Simulation summary

Formula & Symmetry & Case & Theory & E$_{vac}$ − E$_{CBM}$ [eV] \\
\hline
tetragonal CsNaPo & P4/nmm, tetragonal & (100) slab, t$_{film}$ = 10.7 Å & GGA-PBEsol & 2.16 \\
monoclinic Ca$_2$RhF$_8$ & C2/m, monoclinic & (001) slab, t$_{film}$ = 8.5 Å & r²SCAN+D3(BJ) & 6.06 \\
ZnBi$_2$F$_{12}$ & - & point defect O$_{\mathrm{F}}$ (site 2 of 6) in a sheet, O doping level: 2.78% & GGA-PBEsol & 9.00 \\
Pb$_2$CdO$_2$I$_2$ & - & two-dimensional structure & DFT-LDA & 3.53 \\
tetragonal RbNbAsO$_5$Cl & P4/nmm, tetragonal & (100) slab, t$_{film}$ = 6.7 Å & HSE06 hybrid DFT & 2.85 \\
orthorhombic Y$_2$Te$_3$ & Fddd, orthorhombic & (001) slab, t$_{film}$ = 12.9 Å & HSE06 hybrid DFT & 3.70 \\
YHOS & P21/m & (010) surface, 9.7 Å film & r2SCAN meta-GGA & 1.89 \\
Sr2AsI & R-3m & (11-20) surface, 9.1 Å film & HISS & 2.14 \\